Calculated properties

BaNiO₂ [Cmcm, orthorhombic]
functional: HSE06
theoretical widest band gap in the vicinity of the Fermi level: 2.680 eV
theoretical gap between the highest occupied and lowest unoccupied levels: 2.680 eV